First-principles data

Compound & System & Functional & Remark & log10 of the number of barrier crossings per second per free site from the gas at 1 Torr and 1100 °C & log10 of the number of barrier crossings per second per free site from the gas at 1 Torr and 1350 °C & log10 of the number of barrier crossings per second per free site from the gas at 1 Torr and 1600 °C \\
\hline
4H-SiC(11$\bar{2}$0) slab with the remaining surface sites capped by H atoms & reaction SiCl2(g) + CH3* → CH2(SiHCl2)* (insertion in a surface bond) at a surface Si atom, H* on a neighboring C, 1.07 nm² periodic cell & transition-state theory on RPBE//r2SCAN+rVV10 & not checked against measurements; a higher saddle may lie on the way & -5.7 & -4.4 & -3.5 \\